Computed values

Formula  Case  Theory  Remark  Result
free-standing (011) slab of nonpolar orthorhombic (Pbcn) ZrO2 with 8 cation layers  indexed on a 5.0 × 5.6 × 5.2 Å cell, with 2 H2O taken up on each face per 38 Å² cell  PBEsol on r2SCAN+rVV10 geometries  the same calculation in r2SCAN+rVV10 missed its lab check; the Pbcn crystal isn't quite a minimum; it may have no barrier to the lower form; rough, as the bare film leaves this phase; only metastable  ΔE_ads per H2O vs. the bare slab (exothermic if negative) -1.358 eV
isolated slab with 8 metal-atom layers built from bulk P42/nmc Hf0.5Zr0.5O2 in the (112) orientation  indexed on a 3.6 × 3.6 × 5.2 Å cell, Hf and Zr in alternate planes, with 1 × (O replaced by 2 F) on each face per 37 Å² cell  one-shot HSE06 on r2SCAN+rVV10 orbitals and geometries  not checked against measurements; the film left that phase as it relaxed, and what it became depends on the search; rough, as the bare film leaves this phase  formation energy of the F-substituted slab from the clean slab and HF with loss of H2O, per O replaced by 2 F (negative if favourable) -3.068 eV
free-standing rhombohedral (R3) HfO2(111) slab with 5 cation layers  indexed on a 5.1 × 5.1 × 5.1 Å cell, 1×2 cell, with 1 × (O²⁻ added on the positive face and O²⁻ taken off on the negative face) per 88 Å² cell, faces named by its polarization as cut  r2SCAN+rVV10  not checked against measurements; the film left that phase as it relaxed, and what it became depends on the search; rough, as the bare film leaves this phase  per-pair energy of adding charges to the surfaces of the bare film (negative means energetically favourable) -0.999 eV